Computed values

formula & symmetry & system & functional & result \\
\hline
AlB$_{2}$N$_{3}$ & Cm & at 7.5 GPa & HSE06 & calculated band gap 3.94 eV \\
Ca2MgO3 & P-3m1 & - & PBEsol & hole mass (harmonic mean over directions) 0.892 m_e; shear modulus (Hill average) 80.92 GPa; Young's modulus (Hill average) 199.9 GPa; elastic constant C11 225.9 GPa; elastic constant C12 79.40 GPa \\